DFT results

| crystal | symmetry | system | theory | work function [eV] |
|---|---|---|---|---|
| (011)-oriented intermetallic La3Mn4Sn4 surface | Immm, No. 71 | outermost layer La, subsurface Mn, Sn, Sn and Mn | r²SCAN | 3.06 |
| titanium boride (Ti3B4) | Immm, No. 71 | (011) surface plane, outermost layer a half-occupied layer of Ti, subsurface Ti and B | r²SCAN | 3.50 |
| LaZnGa | P63/mmc | (10-10) surface, ending in half a plane of La over ZnGa | r²SCAN | 2.05 |
| scandium cobalt germanide (ScCo6Ge4) | P-6m2, No. 187 | (10-10) surface plane, outermost layer a half-occupied layer of Sc, subsurface 2 Co | r²SCAN | 3.85 |
| (111)-oriented full-Heusler PbPd2Sc surface | - | outermost layer a half-occupied layer of Pb, subsurface Pd | r²SCAN | 4.48 |
| vanadium sulfide (V3S4) | C2/m, No. 12 | (100) surface plane, outermost layer a half-occupied layer of V, subsurface S | r²SCAN | 3.28 |
| (100)-oriented intermetallic BaMg4Zn surface | Pmma, No. 51 | outermost layer Mg, subsurface Mg and Mg | r²SCAN | 3.41 |
| (110)-oriented intermetallic La5Ru2Sn surface | I4/mcm, No. 140 | outermost layer 2 La, subsurface La2Sn2 | r²SCAN | 2.84 |
| (001)-oriented intermetallic Ca2Pd2Al surface | C2/c, No. 15 | outermost layer a half-occupied layer of Al, subsurface Ca | r²SCAN | 3.10 |
| La3Ni4P4O2 | I4/mmm | (1013) surface, ending in La over O (out of Ni2P2O), O (out of Ni2P2O), La, La, NiPO (out of Ni2P2O), NiPO (out of Ni2P2O), La, La, NiPO (out of Ni2P2O), NiPO (out of Ni2P2O) and La | r²SCAN | 3.30 |
| iron molybdenum nitride (FeMoN2) | P63/mmc, No. 194 | (10-14) surface plane, outermost layer N, subsurface FeMo | r²SCAN | 4.20 |
| HfZrN2 | P63/mmc | (10-11) surface, ending in N over Hf | r²SCAN | 3.05 |
| Ba2Cu3AuSb4 | P-4m2 | (001) surface, ending in Ba over Sb | r²SCAN | 2.06 |
| (101)-oriented intermetallic SrMg2PtAu surface | I4mm, No. 107 | outermost layer Sr, subsurface Mg | r²SCAN | 2.42 |
| (131)-oriented Sc3SbSe2 surface | C2/c, No. 15 | outermost layer Sc3SbSe2, subsurface Sc3SbSe2 | r²SCAN | 3.38 |
| (011)-oriented intermetallic NbSn2 surface | Fddd, No. 70 | outermost layer Sn, subsurface Nb, Sn, Sn and Nb | r²SCAN | 4.17 |
| Ta5B6 | Cmmm | (131) surface, ending in B over TaB | r²SCAN | 4.37 |
| palladium selenide (Pd3Se2) | R32, No. 155 | (11-20) surface plane, outermost layer a half-occupied layer of Pd, subsurface 2 Pd | r²SCAN | 4.97 |
| (10-11)-oriented AlTa3C2 MAX phase surface | - | outermost layer C, subsurface Ta and AlC | r²SCAN | 4.54 |
| Zr2TiPd4As4 | Pm | (100) surface, ending in Pd over As, As, Pd, Zr, Zr, Pd, As, As, Pd and Ti | r²SCAN | 4.97 |
| (010)-oriented intermetallic Sr2Au2Bi surface | Cmmm, No. 65 | outermost layer a half-occupied layer of Bi, subsurface Sr | r2SCAN+rVV10 | 4.19 |
| (001)-oriented intermetallic BaAg2GaSn surface | Imm2, No. 44 | outermost layer a half-occupied layer of Ag, subsurface Ba | r²SCAN | 3.20 |
| barium palladium silver antimonide (Ba2Pd4AgSb3) | P-4m2, No. 115 | (112) surface plane, outermost layer PdSb, subsurface Ba2Pd2AgSb | r²SCAN | 3.63 |
| (010)-oriented intermetallic Ba3Au4Ga4 surface | Immm, No. 71 | outermost layer Ba3Au4Ga4, subsurface Ba3Au4Ga4 | r²SCAN | 3.19 |
| copper zirconium sulfide (CuZr2S4) | Fd-3m, No. 227 | (110) surface plane, outermost layer ZrS1.5 (out of ZrS2), subsurface CuZrS2 | r²SCAN | 3.97 |
| Mn3FeSi4 | R3 | (11-20) surface, ending in half a plane of Si over MnSi | r²SCAN | 4.42 |
| thulium copper silicide (TmCuSi) | P63/mmc, No. 194 | (10-10) surface plane, outermost layer a half-occupied layer of Tm, subsurface CuSi | r²SCAN | 2.52 |
| yttrium rhodium silicide (Y2RhSi3) | P63/mmc, No. 194 | (0001) surface plane, outermost layer Rh, subsurface 6 Si | r²SCAN | 5.21 |
| (130)-oriented Zr3GeN surface | Cmcm, No. 63 | outermost layer Ge, subsurface Zr | r²SCAN | 3.77 |
| (110)-oriented skutterudite CoP3 surface | - | outermost layer P, subsurface 2 P | r²SCAN | 5.14 |
| (100)-oriented intermetallic NbIr3 surface | Pm-3m, No. 221 | outermost layer a half-occupied layer of Ir, subsurface NbIr | r²SCAN | 4.54 |
| cobalt tin antimonide (Co4SnSb12) | Im-3, No. 204 | (211) surface plane, outermost layer a half-occupied layer of Sb, subsurface Co2SnSb2 | r²SCAN | 4.35 |